At the r2SCAN+rVV10 with spin–orbit coupling level, Hf_Mo+V_Te defect complex in free-standing 2H-MoTe2 single layer (remark: such values missed their lab check) shows a transition level above valence band (+1/0) of 0.00 eV, a transition level below conduction band (+1/0) of 1.03 eV, a transition level relative to the vacuum level (+1/0) of -4.94 eV, a transition level above valence band (0/-1) of 0.33 eV, a transition level below conduction band (0/-1) of 0.70 eV and a transition level relative to the vacuum level (0/-1) of -4.61 eV.
According to r2SCAN-D4//PBE0-D3(BJ), the gas-phase reaction SnH2(AsH3) → SnH2 + AsH3 (remark: not checked against measurements) has a bond dissociation enthalpy at 298 K of 60.0 kJ/mol.